Computed values

- a-Al2O3 (7.2 OH/nm²), reaction [C5H7O2]* + Mo(PhEt)2 → [C5H7O2]Mo(PhEt)* + PhEt (Mo(PhEt)2 = bis(ethylbenzene)molybdenum) at a full inhibitor layer of acetylacetone (enol) (bound by Hacac + OH* → C5H7O2* + H2O; 3.6 per nm²), less one molecule per cell,, cell footprint 1.11 nm²: rev-vdW-DF2//r2SCAN+rVV10 (remark: not checked against measurements; a lower path may exist; from a constrained structure, not a true saddle; one patch of a glass that a learned potential made; the slab has a lower form) apparent activation energy relative to the separated reactants 2.39 eV
- low-quartz SiO2 (0001) surface covered with geminal silanols at 9.7 OH groups per nm², etch step (*O)SiF3 + H2(g) → *OH + SiHF3(g) (H2 breaking the last Si-O back bond; once the site has reacted with 1 HF), computational cell spanning 1.44 nm² in the surface plane: rev-vdW-DF2//r2SCAN+rVV10 (remark: not checked against measurements) energy change on adsorption of the intact reactant (negative if bound) -0.09 eV, reaction energy from separated reactants to separated products 0.89 eV, energy change on forming the adsorbed products from the separated reactants 0.55 eV, desorption energy E_des of the volatile product 0.34 eV
- hydroxylated monoclinic ZrO2(-111), with 4.5 bridging OH per nm², reaction BuPO3H2 → O2P(OH)Bu* + H* (by O-H scission; BuPO3H2 = butylphosphonic acid), 1.33 nm² cell: HSE06-D3(BJ)//r2SCAN+rVV10 (remark: r2SCAN+rVV10 missed its lab check on barriers; a lower path may exist) apparent activation energy relative to the separated reactants -2.69 eV
- clean W(110) vs. a-Si3N4 bearing 4.3 NH2/nm² and 4.3 NH/nm², initial uptake of tetraisopropoxohafnium after the inhibitor (dimethylamino)trimethylsilane (100 Pa; a full layer wherever it stays), p_precursor = 10 Pa: transition-state theory on rev-vdW-DF2//r2SCAN+rVV10 (no better than guessing on published processes) (remark: this method missed its lab check on sticking probabilities; first steps on ideal surfaces, not a film's selectivity; one patch of a glass that a learned potential made; the slab has a lower form; this approach missed its lab check on selectivity; uptake on W(110) may be too high) log10(R_W(110)/R_Si3N4) for uptake at 150 °C -16.4, log10(R_W(110)/R_Si3N4) for uptake at 250 °C -13.8, log10(R_W(110)/R_Si3N4) for uptake at 350 °C -11.6
- wurtzite gallium(III) nitride, substitutional Ge on the N site (Ge_N), net spin moment: 0 μB for charge +5, 1 μB for charge +4, metastable defect configuration for charge +5: HISS (remark: it has rearranged away from the named sites; the same atoms are lower as another defect; one charge is never the lowest (negative U); an unsure charge correction; such values missed their lab check) emission FWHM at 0 K for electron capture in charge state +5 0.41 eV
- amorphous mixed oxide of indium, gallium and zinc in the atomic proportions 4:2:3, In atom (bonded to 5 O; 2.55 Å from the defect) at interstitial H (charge -1; as a hydroxyl; nearest metals In at 2.6 Å, In at 2.7 Å, In at 2.8 Å, In at 2.8 Å and Zn at 3.1 Å): LAK on r2SCAN geometries (remark: such values missed their lab check, which had only other elements; a learned potential made the glass; it may ionize in a larger cell; metals trap two of the electrons, and in HSE06 such forms are almost never as stable as charge +1; includes a lasting rearrangement of the glass) C_Q(¹¹⁵In) 358 MHz
- gaseous WO: r2SCAN-D4//PBE0-D3(BJ) (remark: spin-orbit coupling is treated only roughly; a ground state's spin is unsure) energy of the broken-symmetry singlet relative to the triplet -4.6 kJ mol⁻¹
- vanadium aluminium carbide (V2AlC) (No. 194): RPBE on r2SCAN geometries formation enthalpy (against diamond) -0.56 eV atom⁻¹
- a-HfO2 (6.7 OH/nm²), tetrakis(ethylmethylamido)hafnium adsorbed on a full inhibitor layer of trimethoxy(propyl)silane (bound by Si(nPr)(OMe)3 + H* → SiC5H13O2* + CH4O; 2.5 per nm²), less one molecule per cell,, cell footprint 1.19 nm²: transition-state theory on optB88-vdW//r2SCAN+rVV10 (remark: not checked against measurements; crowded by its periodic images; one patch of a glass that a learned potential made; with estimated vibrations) Arrhenius activation energy Ea,des for desorption of the intact molecule, T = 250 °C 1.22 eV, log10(k_des/s⁻¹) for molecular desorption at 150 °C 5.9, log10(k_des/s⁻¹) for molecular desorption at 250 °C 8.7, log10(k_des/s⁻¹) for molecular desorption at 350 °C 10.6
- gas-phase dissociation MnCp(NH2) → Mn(NH2) + Cp: PBE0-D3(BJ)//ωB97X-D3(BJ) (remark: not checked against measurements; a ground state's spin is unsure) 0 K bond dissociation energy 3.31 eV
- gas-phase dissociation GeMe3⁺ → GeMe2⁺ + CH3: ωB97M-V//ωB97X-D3(BJ) (remark: not checked against measurements) ΔE_diss(0 K) 3.61 eV
- ruthenium monoaluminide (RuAl) (No. 221), V_Ru–Ar complex, 8 Al and 6 Ru around the argon atom: r²SCAN d_min(Ar-Al) 2.80 Å, d_min(Ar-Ru) 2.99 Å, Ar offset from the closest perfect-lattice Ru position (a vacancy) 0.00 Å